Simulation summary

When Ba1 Bi2 In3(001) (space group C2/m) (7.9 Å film) is calculated with HSE06 hybrid DFT (remark: doubtful: it includes the strain energy of another functional's geometry), the surface formation energy is 0.29 J m⁻².
We ran PET-OMat-S (machine-learned potential) on Cu3 Sn1(111) (space group Pm-3m) (11.0 Å film) and found that its surface formation energy is 0.72 J m⁻².
We ran MS-B86bl on the (110) surface of Cs3CoH6 (space group Fm-3m) (12.4 Å film) (remark: doubtful: it includes the strain energy of another functional's geometry) and found that its surface formation energy is 0.20 J m⁻².
When Cs1 K1 Na2 Te2(10-10) (space group P-3m1) (9.3 Å film) is calculated with HSE06 hybrid DFT, the surface formation energy is 0.45 J m⁻².
When Sn4 Ti6 Y1(10-11) (space group R-3m) (9.6 Å film) is calculated with PET-OMat-S (machine-learned potential), the surface formation energy is 1.46 J m⁻².
We ran PET-OMat-S (machine-learned potential) on Co2 Ge2 Lu1(100) (space group I4/mmm) (3.9 Å film) and found that its surface formation energy is 1.44 J m⁻².
When the (001) surface of AuCu (space group I41/amd) (12.0 Å film) is calculated with PET-OMAD-S (machine-learned potential), the surface formation energy is 1.38 J m⁻².
When Au2 Ca1 Mg1(11-20) (space group R-3m) (9.3 Å film) is calculated with r2SCAN meta-GGA, the surface formation energy is 0.88 J m⁻².